Calculated properties

1. NiSO4 (space group Cmcm): r2SCAN+U shear modulus 59 GPa, Young's modulus 146 GPa
2. TaTi₇C₈ (space group Fm3̄m, no. 225): r²SCAN shear modulus 208 GPa, Young's modulus 498 GPa
3. Mg3Ta4O12F2 (space group C2/c): r²SCAN shear modulus 75 GPa, Young's modulus 192 GPa
4. V₇Li₂Si₄S₁₆ (space group P1, no. 1): r2SCAN+rVV10 shear modulus 37 GPa, Young's modulus 94 GPa
5. ZnB₂O₄ (space group Pc, no. 7): r2SCAN+rVV10 shear modulus 107 GPa, Young's modulus 271 GPa
6. Fe₃VB₄ (space group P4̄m2, no. 115): r²SCAN shear modulus 195 GPa, Young's modulus 459 GPa
7. Mg11As4Se5 (space group R-3m): r²SCAN shear modulus 36 GPa, Young's modulus 89 GPa
8. YTbLi₂Te₄ (space group P2/m, no. 10): r2SCAN+rVV10 shear modulus 24 GPa, Young's modulus 60 GPa
9. Hf₄CsN₅ (space group P6₃/mmc, no. 194): r2SCAN+rVV10 shear modulus 102 GPa, Young's modulus 255 GPa
10. ReW₂Si₆ (space group C2/m, no. 12): r²SCAN shear modulus 181 GPa, Young's modulus 432 GPa
11. HfZrN2IBr (space group P21/m): r²SCAN shear modulus 22 GPa, Young's modulus 52 GPa
12. Ta2NiCuAl2 (space group C2/m): r²SCAN shear modulus 121 GPa, Young's modulus 301 GPa
13. AlVFe₂ (space group R3m, no. 160): r²SCAN shear modulus 161 GPa, Young's modulus 394 GPa
14. CsNi4CuSnS2 (space group P4/mmm): r2SCAN+rVV10 shear modulus 37 GPa, Young's modulus 96 GPa
15. CrAs₂ (space group C2/m, no. 12), no spin: r²SCAN shear modulus 97.6 GPa, Young's modulus 237 GPa
16. Mo₂Ta₂O₁₁ (space group R3̄m, no. 166): r²SCAN shear modulus 25 GPa, Young's modulus 63 GPa
17. Ni₃Mg₂O₆ (space group C2/m, no. 12): r²SCAN shear modulus 95 GPa, Young's modulus 237 GPa
18. CaTi2O5 (space group Pmmn): r²SCAN shear modulus 47 GPa, Young's modulus 117 GPa
19. Lu₃SeS (space group P4/nmm, no. 129): r2SCAN+D4 shear modulus 51 GPa, Young's modulus 128 GPa
20. Sr3BiO (space group Pm-3m): r2SCAN+rVV10 shear modulus 24 GPa, Young's modulus 62 GPa
21. Bi₃NiLa₄S (space group R3m, no. 160): r2SCAN+rVV10 shear modulus 35 GPa, Young's modulus 89 GPa
22. Ta3Nb (space group Fm-3m): r2SCAN+rVV10 shear modulus 58 GPa, Young's modulus 159 GPa
23. CdCuAgGeSe₄ (space group I4̄, no. 82): r2SCAN+rVV10 shear modulus 18 GPa, Young's modulus 49 GPa
24. Cr₄MoC₄N (space group P321, no. 150): r²SCAN shear modulus 260 GPa, Young's modulus 630 GPa